Calculated properties

Crystal  System  Theory  Remark  Energy gain per atom on clustering of isolated adatoms (positive if clustering is favorable) [eV]  ΔE for detaching one adatom to infinite separation on the surface [eV]  Formation energy per atom relative to the bulk metal [eV]  Cluster binding energy per atom with respect to atoms in vacuum (> 0 if bound) [eV]
2-atom W cluster on the clean buckled-dimer Si(100)-p(2×2) surface  lowest form found, unreacted with the surface  r²SCAN+rVV10  this method missed its lab check; may include a change of the surface itself; rests on an intact structure that is metastable against reacting with the surface  0.33  0.65  2.34  6.01
Ir3 cluster adsorbed on clean TiN(100)  lowest form found, unreacted with the surface  r²SCAN+rVV10  this method missed its lab check  0.81  1.46  2.10  5.48
Ir_2 cluster on α-cristobalite SiO2(101) (2.4 OSiMe3/nm², 2.4 OH/nm²)  lowest form found, unreacted with the surface  r²SCAN+rVV10  this method missed its lab check; may include a change of the surface itself; an atom lies within the surface; rests on an intact structure that is metastable against reacting with the surface  1.00  2.01  4.73  2.85